With DFT (PBEsol), we obtain for the band of the rock of PH2 bonded to Si (one mode per cell) at the reacting site after the step PH3(g) → PH2* + H* (at an adatom and the nearest rest atom (bare Si and bare Si)) on clean Si(111)-2×2 with adatoms (A_cell = 1.5 nm²) (remark: the product may have lower forms) an ω_harm of 656 1/cm. Calculations on the band of the Si-O stretch of OH bonded to Si (mixed with the motion of the slab's own bonds; 2 modes per cell) at the reacting site after the step O-H* + Si(nPr)(OMe)3 → O-Si(nPr)(OMe)2* + MeOH on amorphous SiO2 with 4.1 OH/nm² (A_cell = 1.5 nm²) with r2SCAN+rVV10 (remark: such values missed their lab check in r2SCAN+rVV10; one small patch, and a learned potential made the glass; the product may have lower forms; less sure, as it couples to atoms that were held) yield an intensity-weighted band centre (harmonic) of 963 1/cm and a harmonic frequency of the deuterated isotopologue (D replacing H) of 968 1/cm.